Q: What does DFT-LDA give for Ge2 Hf3 N8 Si1 (space group C2/m) (remark: doubtful: it includes the strain energy of another functional's geometry)?
A: The excess enthalpy over a mechanical mixture of R-3m Ge5SiN8 and R-3m Hf5SiN8 is 122.0 meV/atom.

Q: What does SevenNet-l3i5 (machine-learned potential) give for ordered HfGe1.5Si0.5N4 (space group R-3m) (remark: doubtful: the cell and its end members may not have kept one structure)?
A: The excess enthalpy over a mechanical mixture of R-3m Ge5SiN8 and R-3m Hf5SiN8 is 141.6 meV/atom.